First-principles data

NbNiTe2 in P21/c, No. 14
functional: r²SCAN+rVV10
3d orbital population per Ni atom (occupied states): 8.9
band center ε_3d − E_F of occupied Ni states: -2.20 eV
4d orbital population per Nb atom (occupied states): 4.4
band center ε_4d − E_F of occupied Nb states: -2.70 eV
5s orbital population per Te atom (occupied states): 1.8
band center ε_5s − E_F of occupied Te states: -11.75 eV